DFT results

Calculations on an isolated system of one neutral fluorine atom and one neutral barium atom (lowest electronic state found, relative to the separate atoms) with scalar-relativistic r²SCAN (remark: not checked against measurements) yield an interatomic potential at 1.1 Å of 42.16 eV, an interatomic potential at 1.2 Å of 23.95 eV, an interatomic potential at 1.3 Å of 12.85 eV, an interatomic potential at 1.4 Å of 5.881 eV, an interatomic potential at 1.5 Å of 1.352 eV and an interatomic potential at 1.6 Å of -1.658 eV.
Calculations on iron replacing silicon in beta-trisilicon tetranitride (space group P6_3/m) (charge 0, spin 2, about Cs symmetry, nucleus: Si with 4 N at 1.71 to 1.74 Å, 3.08 Å from the atom with the most spin, mean of 6 alike) with PBEsol on HSE06 geometries (remark: the ground state is unsure) yield a Voronoi spin population of the atom of 0.018 electrons.
With r²SCAN-D4//ωB97X-D3(BJ), we obtain for the gas-phase dissociative ionization e⁻ + Fe(allyl)2 → Fe(allyl) + allyl⁺ + 2 e⁻ (remark: not checked against measurements; a ground state's spin is unsure) a thermochemical threshold Eth(0 K) of 11.73 eV.
Calculations on acetic acid adsorbed on clean Ru(0001) (coverage 0.99 per nm², intact) with r²SCAN+rVV10 yield a shortest interfacial O-Ru bond, adsorbate O to substrate Ru of 2.15 angstrom, a maximum adsorption-induced C–O bond length change of -0.048 angstrom, a maximum adsorption-induced O–H bond length change of 0.038 angstrom and a maximum change in C–C bond length upon adsorption of -0.008 angstrom.
With transition-state theory on HSE06-D3(BJ)//r²SCAN+rVV10, we obtain for the reaction SiH3CH3(g) → SiH2CH3* + H* (dissociative adsorption) at the two atoms of one dimer (bare Si and bare Si) on clean Si0.75Ge0.25(001)-2×1, strained to the lattice of Si (−1.0%) (2.36 nm² cell) (remark: r2SCAN+rVV10 missed its lab check on barriers; one random arrangement of the alloy) a log10 of the rate in s⁻¹ per unoccupied site for gas-phase reactant at 1 Torr crossing the barrier at 400 °C of 3.9, a log10 of the rate in s⁻¹ per unoccupied site for gas-phase reactant at 1 Torr crossing the barrier at 600 °C of 3.5, a log10 of the rate in s⁻¹ per unoccupied site for gas-phase reactant at 1 Torr crossing the barrier at 800 °C of 3.3, a log10 of the rate in s⁻¹ per unoccupied site for gas-phase reactant at 1 Torr crossing the barrier at 1000 °C of 3.2, a log10 of the rate constant in s⁻¹ from the adsorbed state at 400 °C of 9.1 and a log10 of the rate constant in s⁻¹ from the adsorbed state at 600 °C of 9.9.
With HSE06, we obtain for Cu on Si's site in 4H-SiC (space group P63mc) (4H polytype, charge +1, spin 1, on the hexagonal site of Si, about C1 symmetry, nucleus: Cu with 4 C at 2.00 to 2.02 Å, part of the defect, 2.01 Å from the atom with the most spin) (remark: not checked against measurements) a CQ(⁶³Cu) of -42.8 MHz and an EFG asymmetry (Vxx − Vyy)/Vzz of 0.52.
With binary-encounter-Bethe (BEB) theory on Hartree-Fock orbitals with an ωB97M-V threshold, we obtain for gaseous Zr(vinyl)4 (name: tetravinylzirconium) (remark: not checked against measurements; Hartree-Fock's electronic state may differ from DFT's) an electron-impact ionisation rate coefficient for Maxwellian electrons at kT = 2 eV of 9.6e-16 m³/s, an electron-impact ionisation rate coefficient for Maxwellian electrons at kT = 3 eV of 6.9e-15 m³/s, an electron-impact ionisation rate coefficient for Maxwellian electrons at kT = 5 eV of 3.9e-14 m³/s and an electron-impact ionisation rate coefficient for Maxwellian electrons at kT = 10 eV of 1.9e-13 m³/s.
Calculations on the reaction CH3C(O)2CHC(CH3)O* → CH3C(O)2CHC(CH2)O* + H* on Mo(111) with optB88-vdW//rev-vdW-DF2 (remark: not checked against measurements) yield a reaction energy E_rxn, non-interacting separate adsorbates of -0.36 eV.